Calculated properties

| Compound | Symmetry | Case | Method | Remark | Result |
|---|---|---|---|---|---|
| epsilon-FeSi | P213 | -3% biaxial strain in the (110) plane | N12 | - | elastic strain energy 31.80 meV atom⁻¹; mean biaxial stress (tension positive) -15.93 GPa |
| CmO2 | Fm-3m | -1.5% biaxial strain in the (111) plane | PBEsol+SOC | doubtful | calculated bandgap energy 0.00 eV |
| SiGe | P-4m2 | (100) plane strained biaxially by +1.5% | r2SCAN-L | - | calculated Eg^dir 0.620 eV |
| HfAl4C5 | R-3m | - | DFT-r2SCAN | - | density 5.625 g/cc; nearest-neighbor distance averaged over all atoms 2.158 angstrom; lattice constant a 3.124 angstrom; c lattice constant 36.32 angstrom; average Al-site bond length (6 nearest neighbors) 2.154 angstrom |
| CaLi2SiTe4 | I-42m | - | PET-OMat-S (machine-learned potential) | - | minimum optical phonon frequency ω_min at the Γ point (imaginary modes negative) 52.82 cm-1 |
| MoSnTe4 | Cmc21 | - | r2SCAN+rVV10 | - | magnetic moment per atom 0.19 μB/atom |
| Hf4ZrSe10 | - | sheet, +3% biaxial strain in its plane | DFT-r2SCAN | - | IP 6.22 eV |
| Ti2NbMn3 | P4/mmm | - | DFT-r2SCAN | doubtful: the k-mesh, or the interpolation on it, may be too coarse | density of states N(E) averaged over approximately EF ± 0.2 eV 0.910 states/eV per atom |
| PbTeS4 | P2/m | - | r2SCAN+D3(BJ) | - | volume 24.2 Å^3/atom |
| TiSeS4 | P2/m | - | rev-vdW-DF2 | - | volume 20.1 Å^3/atom |
| Sc2MnNi | P4/mmm | - | BEEF-vdW | - | magnetic moment per atom 0.53 μB/atom |
| Ge3Si3C2 | Pm | (001) plane strained biaxially by +1.5% | DFT-r2SCAN | - | density of states N(E) averaged over approximately EF ± 0.2 eV 0.125 states/eV per atom; elastic strain energy 5.060 meV atom⁻¹; mean biaxial stress (tension positive) 3.374 GPa |